Task: estimate the BSE on r²SCAN result for Tl3BS3 in P21/m.
Answer: linear dichroism in B K-edge XAS 18.03 Mb

Task: estimate the BSE on r²SCAN result for Ag2GaBS4 in I-4.
Answer: linear dichroism in B K-edge XAS 1.59 Mb